Simulation summary

wurtzite GaN, (B_Ga + P_N) complex, charge +1, spin 1/2, about Cs symmetry, nucleus: P with 1 B at 2.15 Å and 3 Ga at 2.25 to 2.26 Å, part of the defect and with the most spin by hybrid DFT (HSE06) (remark: this charge is never the stable one; the isotropic part lacks core polarization) -> principal ³¹P hyperfine value (smallest in size) 32.1 MHz, principal ³¹P hyperfine value (middle in size) 32.2 MHz, principal ³¹P hyperfine value (largest in size) 503 MHz